| Formula | Symmetry | System | Method | Remark | Result |
|---|---|---|---|---|---|
| oxygen interstitial close to the amorphous HfO2/amorphous InGaZn4O7 interface | - | 2.8 Å into the amorphous InGaZn4O7 from interface 1, bonded to 1 In + 1 O + 1 Zn at charge +1, bonded to 1 Ga + 3 Zn at charge -2, Fermi level at the VBM of amorphous InGaZn4O7, against O2 molecules | r2SCAN meta-GGA | one site in one model; its depth differs with its charge; not checked against measurements | formation energy (charge -2) 2.67 eV |
| w-Al0.67Sc0.33N:(Mg,O) with Mg substituting 4.17% of cations and O substituting 4.17% of anions | - | fully relaxed Al30Sc16Mg2N46O2 supercell, one special quasi-random structure | r2SCAN meta-GGA | - | static permittivity perpendicular to c (at fixed strain) 9.35; static permittivity along c (at fixed strain) 13.66 |
| bare Cu(111) surface | - | reaction [CH3S]* + Ru(EtCp)2 → EtCp* + [CH3S]Ru(EtCp)* (Ru(EtCp)2 = bis(ethylcyclopentadienyl)ruthenium) at a full inhibitor layer of methanethiol (bound by MeSH → CH3S* + ½ H2; 6.1 per nm²), 1.48 nm² slab cell, gas phase at 10 Pa | transition-state theory on r²SCAN+rVV10 | not checked against measurements; a lower path may exist; from a constrained structure, not a true saddle; with estimated vibrations | log10 of the prefactor of the reaction from the adsorbed state in s⁻¹ (250 °C) 13.9; log10 of the rate constant of the reaction from the adsorbed state in s⁻¹ (250 °C) -5.5 |
| Σ41 (910)[001] symmetric tilt grain boundary in fcc Al | - | - | r²SCAN + Landauer transport | this method missed its lab check | specific resistance 0.197 fΩ m²; mean electron reflection probability 22.4 %; Landauer conductance per area 1.136 ×10¹⁵ S/m² |
| bare W(110) | - | reaction Ru(acac)2(CO)2 → C12H13O6Ru* + H* (by C-H scission; Ru(acac)2(CO)2 = bis(acetylacetonato)dicarbonylruthenium), 1.48 nm² cell | rev-vdW-DF2//r²SCAN+rVV10 | not checked against measurements | reaction energy (from the separated reactants to the adsorbed products) -4.55 eV |
| formation of Ta(HCl)NCl* from Ta(NH)Cl2* on the N-terminated (10-11) facet of ε-phase TaN | - | - | rev-vdW-DF2 | this method missed its lab check; only an estimate, as no saddle converged; further bonds break past the saddle | activation barrier from the adsorbed reactant 2.59 eV |
| monoclinic P21/c Hf0.5Zr0.5O2 with 12.5% cation-site Fe doping and 3.12% of O sites vacant for charge compensation | - | fully relaxed Hf14Zr14Fe4O62 supercell, one special quasi-random structure | r²SCAN+rVV10 | not checked against measurements | energy relative to the polar Pca21 phase -36.8 meV per formula unit |
| Nb(110) with 0.8×10¹⁴ Cl/cm² on its terrace | - | etch step *NbCl3 + *Cl → NbCl4(g) (the Nb is an adatom, and takes Cl from the terrace), lateral cell area of 1.23 nm² | RPBE//r²SCAN+rVV10 | not checked against measurements; a higher saddle may lie on the way | activation barrier 0.40 eV; reverse barrier (from the adsorbed products) 0.07 eV |
| slab model of the antipolar orthorhombic Pbca ZrO2 (001) surface (free-standing, 2 cation layers) | - | bare slab, Miller indices for a 10.1 × 5.3 × 5.1 Å cell | HSE06 on r²SCAN+rVV10 geometries | not checked against measurements; the film left that phase as it relaxed, and what it became depends on the search | excess energy per surface area (mean of both faces, relative to the crystal) 1.184 J/m²; energy relative to the bulk monoclinic (P21/c) phase 1034.0 meV per cation; magnitude of the difference between its faces' vacuum levels 0.00 eV |
| the reaction MoI* → Mo* + I* on Si-terminated Mo3Si(110) | - | - | RPBE//rev-vdW-DF2 | - | activation barrier from the adsorbed reactant 0.99 eV |
| transition structure for formation of NbHF4 and AlH2F via gas-phase ligand exchange of NbF5 with AlH3 | - | step 2 of 2 on the singlet surface | ωB97X-D3(BJ) | - | Nb-F distance (bond that the reaction breaks) 2.18 Å; Nb-F Mayer bond order (bond that the reaction breaks) 0.31; Al-H distance (bond that the reaction breaks) 2.01 Å; Al-H Mayer bond order (bond that the reaction breaks) 0.18; Nb-H distance (bond that the reaction forms) 1.80 Å; Nb-H Mayer bond order (bond that the reaction forms) 0.78 |
| free-standing (101) slab of tetragonal (P42/nmc) HfO2 with 5 cation layers | - | each surface loses 1 O per 45 Å² cell and gains 2 Cl per O lost, hkl referred to a 3.6 × 3.6 × 5.2 Å cell | one-shot HSE06 on r²SCAN+rVV10 orbitals and geometries | not checked against measurements; the k-mesh can miss a band edge | ionisation energy (mean of both faces) 8.54 eV; electron affinity (mean of both faces) 3.01 eV; calculated band gap (counting any surface states) 5.5 eV |
| 4H-SiC | P6_3mc | rhodium atom occupying a silicon lattice site, hexagonal Si site, spin moment 2 μB in charge state -1 and 3 μB in charge state -2 | HISS | this method missed its lab check | transition level above valence band (-1/-2) 2.87 eV; transition level below conduction band (-1/-2) 0.81 eV |
| otherwise pristine GaAs(001)-(2×4)β2 | - | reaction AsH2* → AsH* + H* (decomposition of an adsorbed fragment; the group's H moves to a surface As atom that is three or more bonds from its site, and its As atom bonds to a surface Ga atom that is two bonds from its site) at a threefold atom at the trench's edge and the dimer atom that it bears (Ga-AsH2 and As-H), 2.55 nm² slab cell | RPBE//r²SCAN+rVV10 | not checked against measurements | reaction energy 0.64 eV |
| LiNbO3-type TaLiO3 | - | zirconium atom occupying a lithium lattice site | r²SCAN with HSE06 band edges + a polaron self-interaction correction | a charge may not be stable; such peaks were too low in GaN | emission peak if radiative (hole capture at charge +2) 3.72 eV |
| a free-standing (001) film of 6 cation layers cut from polar orthorhombic (Pca21) Hf0.5Zr0.5O2 | - | polar axis c, Hf and Zr in alternate planes, 1×2 cell, with 2 × (OH⁻ added on the positive face and H⁺ added on the negative face), doped with 2 N for O and 1 O vacancy per 53 Å² cell, dopants in the outermost cation layer at the polarization's positive face | r²SCAN+rVV10 | not checked against measurements; includes a lasting rearrangement of the host | solution energy (taking up NH3 and giving off H2O) 2.301 eV per N |
| initially bare Si0.5Ge0.5(100), with buckled dimers (p(2×2)), after adsorbing 9.8 F per nm² | - | removal of one surface atom as GeF4(g), lateral cell area of 1.23 nm² | HSE06//r²SCAN+rVV10 | not checked against measurements; a rebuilt layer, which a real surface needn't reach; an upper bound; one random arrangement of the alloy | removal energy (at the easiest site found, with any ligands taken from the surface) 5.72 eV |
| orthorhombic YSi | Cmcm | 0.2 at.% Si-rich | RPBE + dilute-defect thermodynamics | the same calculation in r2SCAN missed its lab check on diffusion in compounds; a lower path may exist | effective activation energy at 300 °C of diffusion by the Si vacancy, formation plus migration (along a) 7.05 eV; effective activation energy at 300 °C of diffusion by the Si antisite-vacancy pair, formation plus migration (along a) 1.90 eV; effective activation energy at 300 °C of diffusion by the divacancy, formation plus migration (along a) 4.99 eV; effective activation energy at 300 °C of diffusion by the Si interstitial, formation plus migration (along a) 2.90 eV |
| polar Pca2₁ phase of Hf0.5Zr0.5O2 with 12.5 cat.% Er and compensating vacancies on 3.12% of O sites | - | stress-free, one Hf14Zr14Er4O62 SQS, monodomain, 1 = long axis, 3 = polarization direction with fluorite as the nonpolar reference | DFT (PBEsol) | not checked against measurements | piezoelectric constant e31 0.21 C/m²; piezoelectric constant e32 -1.01 C/m²; piezoelectric constant e15 0.24 C/m²; piezoelectric constant e24 0.78 C/m² |
| monoclinic ZnGaInO4 | P2/m | interstitial indium, Ga and Zn ordered in rows, charge +3, on the In site with 6 O at 2.17 to 2.23 Å, atom: O with 2 Ga at 1.90 to 1.91 Å, 1 In at 2.05 Å and 1 Zn at 2.45 Å, 2.0 Å from the defect | r2SCAN meta-GGA | - | Bader charge of O (ground state) -1.29 e; change in the Bader charge of O (from the perfect crystal) 0.01 e |
| wurtzite GaN | P63mc | interstitial Cu, charge +1, no free-carrier scattering, 1e20 defects/cm³, 300 K, relaxation-time approximation | PBEsol (partly with r²SCAN force constants) + T-matrix and Boltzmann transport | the same calculation in r2SCAN missed its lab check on dopants that give free carriers; the defect's scattering is probably a little low | phonon frequency (below which 50% of the heat is carried) 1.9 THz; phonon mean free path (below which 50% of the heat is carried) 930 nm |
| RhF6* → RhF5* + F* step on the Si-terminated RhSi(011) slab (MnP prototype, axes b < a < c) | - | - | optB88-vdW//rev-vdW-DF2 | this method puts whole depositions too far uphill | reaction energy (each species adsorbed separately) -2.75 eV |
| isolated neutral Mg–Bi atom pair | - | most stable electronic state found, E = 0 for the dissociated atoms | scalar-relativistic Hartree-Fock | not checked against measurements | interaction energy (0.6 Å apart) 855.6 eV; interaction energy (0.7 Å apart) 519.5 eV; interaction energy (0.8 Å apart) 330.2 eV; interaction energy (0.9 Å apart) 210.6 eV |
| HfO2 + 12.5 at.% Y + 12.5 at.% Ta (cation basis), orthorhombic Pbca, antipolar | - | fully relaxed Hf24Y4Ta4O64 supercell, one special quasi-random structure | r2SCAN meta-GGA | not checked against measurements | shortest edge of the pseudocubic cell 5.028 Å; middle edge of the pseudocubic cell 5.087 Å; longest edge of the pseudocubic cell 5.241 Å |
| amorphous-phase LaAlO3 | - | reaction La-O + NH3 → La-NH2 + H-O of one molecule with one La-O bond, single representative site, r(La–O) = 2.33 Å, 7 O on the attacked La, 1 Al + 2 La on the leaving O, angles to the bond 98°/131° | rev-vdW-DF2 on r²SCAN+rVV10 geometries | the same calculation in r2SCAN+rVV10 missed its lab check on reaction energies; a learned potential made the glass; other bonds change too; the search is unsure in glasses with a metal | reaction energy (from the free gas and the empty glass, negative if favourable) 1.29 eV |
| isolated Zn atom dissolved in a-SiOₓ of composition x = 1.75 | - | charge state q = 0, lowest-energy site per supercell, averaged over supercells | r2SCAN meta-GGA | this method missed its lab check; the glass is a bond-switching model | distance from Zn to its nearest atom 3.53 Å |
| Ta2N | P-3m1 | randomly placed Cu atoms on Ta sites, 3.0 per 100 lattice sites, or 5% of the Ta sites | r²SCAN on PBEsol geometries | - | density of states at the Fermi level 0.38 states/(eV atom) |
| Si–H cleavage of SiF3-H by F⁻ (in water) | - | associative pathway, 3 additional explicit waters, etchant concentration 1 mol/L | ωB97M-V/SMD//B3LYP-D4 | this method missed its lab check; no saddle was found, so a constrained structure stands in for it | electronic energy of the first transition state relative to the separated reactants (Si-F forms) -20.3 kJ/mol |
| amorphous phase of In-Ga-Zn-O with 1:3:6 cation stoichiometry | - | Zn atom (neighbours O at 1.90, 1.96 and 1.99 Å; nearest metal Zn at 2.64 Å; 1.96 Å from the defect) at an O vacancy (charge +1; the missing O was bonded to 4 Zn; nearest metals Zn at 1.9 Å, Zn at 2.0 Å, Zn at 2.8 Å, Zn at 2.9 Å and Zn at 3.2 Å) | HSE06 on r²SCAN geometries | a learned potential made the glass; this form is never the stable one in HSE06 | net s spin on the atom (in its PAW sphere) 0.057 electrons; net p spin on the atom (in its PAW sphere) 0.051 electrons; net d spin on the atom (in its PAW sphere) 0.011 electrons |
| bond scission of adsorbed HCHO that gives CH2* and O* on ruthenium (10-15) | - | - | rev-vdW-DF2 | this method missed its lab check | activation barrier from the adsorbed reactant 0.74 eV; energy of the transition state relative to the gas-phase reactant -1.08 eV |
| gaseous SiCl3(NEtMe) | - | name: trichloro(ethylmethylamino)silane | ωB97X-D3(BJ) | - | Hirshfeld charge on the Si atom 0.38 e; least positive Hirshfeld charge on one Cl atom -0.13 e; most positive Hirshfeld charge on one Cl atom -0.10 e; Hirshfeld charge on the ethylmethylamido ligand -0.04 e |
| lone C ad-atom on Mo(110) | - | - | transition-state theory on RPBE with r²SCAN+rVV10's prefactor | the same calculation in r2SCAN+rVV10 missed its lab check on barriers | rate per path of hopping in the easiest direction (25 °C) 8.7e-05 s⁻¹; rate per path of hopping in the easiest direction (100 °C) 0.22 s⁻¹; rate per path of hopping in the easiest direction (250 °C) 1700 s⁻¹; rate per path of hopping in the easiest direction (400 °C) 250000 s⁻¹ |